DFT-PBEsol predicts that Pt3Co2 (space group Cmmm, orthorhombic) has a lowest zone-centre optic mode frequency (negative when imaginary) of 77.62 cm^-1.
DFT (LDA) gives SnBiTe3 (space group R-3, rhombohedral) (remark: doubtful: it includes the strain energy of another functional's geometry) an E_f of -0.12 eV/atom.
HSE12+SOC gives C4H5BrN2O (space group P-1, triclinic) (at 1 GPa) a calculated VBM–CBM gap of 5.31 eV.
PET-OMAD-S (machine-learned potential) gives MgCdZn2S4 (space group R3m, rhombohedral) (-1.5% biaxial strain in the (0001) plane) a strain energy of 3.448 meV per atom and a mean in-plane stress σ∥ (positive = tensile) of -1.769 GPa.
DFT-HSE06 gives Pb3STeSe (space group C2/m, monoclinic) a cell parameter a of 22.83 Å, a lattice parameter b of 4.397 Å, a lattice parameter c of 7.626 Å, a mass density of 7.917 g/cm3, a mean nearest-neighbour distance of 3.065 Å and a cell angle beta (conventional cell) of 109.5 degrees.
DFT-r2SCAN gives K2AuCuTe2 (space group C2/m, monoclinic) a volume per atom of 35.9 Å3/atom.
DFT-HSE06 gives WCu2Al (space group P4/mmm, tetragonal) a Debye characteristic temperature from elastic data of 414.1 K.
DFT-r2SCAN gives Ti2PdAuGa4 (space group Amm2, orthorhombic) (on the lattice of Sc2PdAuGa4) a D(E) averaged from about 0.2 eV below to about 0.2 eV above EF of 0.635 states/eV per atom.